crystal	space group	method	elastic constant C44 [GPa]	Poisson's ratio (Hill average)	longitudinal speed of sound in a polycrystal [km/s]	transverse speed of sound in a polycrystal [km/s]	elastic Debye temperature [K]
Ag3NiAl4	P4/mmm, #123	MACE-MPA-0 (machine-learned potential)	18.07	0.381	4.267	1.871	252.7